Crystal	Symmetry	Theory	Remark	Result
SnGa₅Sr₃Ba₂	P6̄m2	r²SCAN	doubtful	density of states within about 0.4 eV of the Fermi level 0.279 states/eV per atom
IrPdZnSn	I-4m2	SOGGA11	-	density of states within about 0.4 eV of the Fermi level 0.363 states/eV per atom
Al₃TeSe₃	Pm	SG4	-	density of states within about 0.4 eV of the Fermi level 0.195 states/eV per atom
Sn₆Fe₄Y	I4̄2m	r²SCAN	-	density of states within about 0.4 eV of the Fermi level 0.509 states/eV per atom; spin polarisation near the Fermi level -14.20 %; largest spin moment on one atom 2.566 μB